DFT results

C interstitial at the asymmetric Σ27 (1 -4 1)/(-11 -4 5) grain boundary in bcc Mo (θ = 35.4°), site ranked 3 of 67 by stability with a machine-learned interatomic potential (1 = most stable), 0.79 solute atoms/nm²; r2SCAN meta-GGA (remark: not checked against measurements); solute energy relative to that at its most favourable site in bulk Mo (negative values indicate a segregation tendency) -2.38 eV
adsorbate-free amorphous Al2O3, reaction Al* + NbF5(g) → [1 Nb in Al's place, with 2 F adsorbed]* + AlF3(g) at a top Al atom (originally bonded to 3 O), 1.11 nm² supercell; rev-vdW-DF2//r2SCAN+rVV10 (remark: not checked against measurements; one patch of a glass that a learned potential made); energy of reaction for the conversion -1.52 eV
α-AlF3 [R-3c, rhombohedral], O on the F site; HSE06 hybrid DFT (remark: not checked against measurements); zero-phonon transition energy for electron capture by the q = 0 defect 5.34 eV; E_rel (e⁻ capture at q = 0) 2.05 eV; average phonon energy for electron capture in charge state 0 71 meV; lower bound to the Huang-Rhys S factor for electron capture at a centre in charge state 0 28.7; classical nonradiative multiphonon (NMP) barrier for electron capture in charge state 0 1.32 eV; photoluminescence peak energy for radiative recombination of a conduction-band electron with the defect in charge state 0 3.29 eV
gas-phase reaction IrO3 → IrO2 + O; a collision-limit estimate on ωB97M-V//PBE0-D3(BJ) with Lindemann falloff (remark: not checked against measurements; spin-contaminated); upper-limit log10 k (k in s⁻¹) at 300 °C with 100 Pa of N2 as bath gas -22.1
the reaction AlF2I* → AlFI* + F* on Al/Ni-terminated NiAl(110); harmonic transition-state theory on optB88-vdW//rev-vdW-DF2 (remark: the same calculation in rev-vdW-DF2 missed its lab check on barriers); log10 of the backward rate constant in site⁻¹ s⁻¹ at 300 °C and unit coverages 12.5; log10 of the reaction probability per gas-surface collision at 300 °C 0.0
SiHCH3 adsorbed on CoSi(100) exposing both Co and Si atoms; rev-vdW-DF2 (remark: this method missed its lab check; some starts fell apart, so it may be short-lived); formation energy referenced to gas-phase CH4, SiH4 and H2 -0.85 eV
Al substituting for Si at the Σ11 (113)[1-10] symmetric tilt grain boundary in fluorite CoSi2, solute coverage of 2.13 nm⁻²; r2SCAN + Landauer transport (remark: this method missed its lab check on pure metals' clean boundaries; may not be converged); solute-induced increase in specific grain boundary resistance -0.44 fΩ m²; specific resistance (resistance × area) 1.55 fΩ m²; R̄ 55.4 %; ballistic Landauer conductance per unit area 0.3578 ×10¹⁵ S/m²
anatase (TiO2), Sc on the Ti site, lowest-energy configuration for each charge state; DD-r2SCAN (remark: not checked against measurements); V_rel (q = -1, E_F = VBM) 6.4 Å3; defect relaxation volume in charge state -1 at E_F = E_CBM 6.6 Å3; dΔE_f/dε for (001) in-plane biaxial strain (positive in tension), q = -1, ε_F = 0 at the VBM -117 meV/%; formation energy change per unit tensile strain under [100] uniaxial stress, q = -1, E_F at the valence band maximum -47 meV/%